DFT results

r2SCAN gives the Al₈CuRu₃(010) surface (space group Immm, #71) (12.5 Å film) a work function of 3.37 eV.
LDA gives Co₂MnTa (space group Fm3̄m, #225) a mean density of states in a window of roughly ±0.4 eV centred on EF of 1.024 states/eV per atom, a spin polarisation of the electronic states near the Fermi level of -8.42 % and a largest atomic spin magnetic moment of 3.175 μB.
r2SCAN gives a neutral missing sulfur atom (next to 2 Sn and 1 Th) in SnThRb₂S₄ (space group P2/m, #10) (32-atom cell, from the pure elements) an E_f of 3.78 eV.
Experiment gives undoped Mg2SiO4 (forsterite, Pnma) a band gap of 8.7 eV (300 K, normal-incidence specular reflectance). HSE06 predicts that substitutional gold on the silicon site in magnesium orthosilicate (Mg₂SiO₄) (space group P3̄m1, #164) (1 in 6) (remark: doubtful) has a calculated largest eigenvalue gap in the neighborhood of the Fermi level of 2.720 eV.
optB88-vdW gives the AuCsC₂(110) surface (space group P4/mmm, #123) (10.0 Å film) an ionization potential of 4.66 eV.
SevenNet-0+D3(BJ) (machine-learned potential) gives Mg₆S₅Se (space group C2/m, #12) a volume of 17.6 A^3/atom.
DD-PBE0 predicts that neutral antisite iron on the sulfur sublattice in eldfellite (FeNaS₂O₈) (36-atom cell) (remark: not the ground state) has a calculated largest eigenvalue gap in the neighborhood of the Fermi level of 3.696 eV, a calculated energy gap between occupied and unoccupied states of 3.696 eV, a M_tot per cell of 17 μB and a largest atomic spin magnetic moment of 4.201 μB.
r2SCAN predicts that N substituting for Se in Bi3SeS3 (space group P21/m) (1 in 4) has a lattice parameter along the a axis of 8.626 angstrom, a cell length b of 4.046 angstrom, a lattice parameter c of 11.64 angstrom, an average of the 6 shortest interatomic distances from the doping site of 2.660 angstrom and a ΔV/V (per-atom volumes) of 0.711 %.
MS-PBEl predicts that neutral antisite silicon on the bismuth sublattice in Sc₅Si₂Bi (space group Fmmm, #69) (32-atom cell) has a mean density of states in a window of roughly ±0.4 eV centred on EF of 1.065 states/eV per atom.
PET-OMat-S (machine-learned potential) gives the ZnBeS₂(010) surface (space group Pmn2₁, #31) (7.2 Å film) a surface energy per unit area of 0.46 J m-2.
MACE-MPA-0 (machine-learned potential) predicts that VHf₂CN₂ (space group P3m1, #156) has a volume of 10.9 A^3/atom.
HSE06 predicts that a neutral S-on-Te antisite in MgCdSTe (space group Pmm2) (32-atom cell) has a calculated largest eigenvalue gap in the neighborhood of the Fermi level of 1.875 eV and a calculated energy gap between occupied and unoccupied states of 1.875 eV.
PBEsol gives PdCs₂Te₂ (space group Pbam, #55) an incompressibility of 23 GPa.
PBEsol gives the BiHgBaRb(110) surface (space group F4̄3m, #216) (11.9 Å film) a calculated energy band gap of 0.75 eV.
HSE06 gives substitutional indium on the thallium site (site 1 of 2) in Tl₂LaRbI₆ (space group R3, #146) (1 in 6) a calculated largest eigenvalue gap in the neighborhood of the Fermi level of 3.627 eV and a calculated energy gap between occupied and unoccupied states of 3.627 eV.
PET-OMat-S (machine-learned potential) gives the In₃AuSr₂(010) surface (space group Cm, #8) (4.9 Å film) a surface energy per unit area of 0.58 J m-2.
LDA predicts that the B₂CS(110) surface (space group I4̄2d, #122) (7.3 Å film) has an electron affinity (EA) of 4.65 eV.
AM05 predicts that the ZrTl₂F₆(101̄0) surface (space group P3̄m1, #164) (15.8 Å film) has an electron affinity (EA) of 1.95 eV.
HSE06 predicts that a freestanding sheet of Ga₄In₂Te₅Se (remark: doubtful) has an ionization potential of 5.55 eV.
r²SCAN+rVV10 gives a sheet of Hf2ZrS4Se2 (space group Cm) (1 layer) an electron affinity (EA) of 5.07 eV.
r2SCAN predicts that GaIn₂P₂As (space group Pm, #6) has a lattice parameter along the a axis of 7.144 angstrom, a cell length b of 4.113 angstrom and a lattice parameter c of 10.09 angstrom.
PET-OMAD-S (machine-learned potential) gives BiLa₆Se₅ (space group C2/m, #12) a lowest zone-centre optic mode frequency (negative when imaginary) of 58.46 cm⁻¹.
r2SCAN predicts that SnNi₂S₄ (space group Fd3̄m, #227) has a volume of 18.2 A^3/atom.
r2SCAN gives the Cu₂SrSiS₄(100) surface (space group I4̄2m, #121) (6.1 Å film) an ionization potential of 5.03 eV.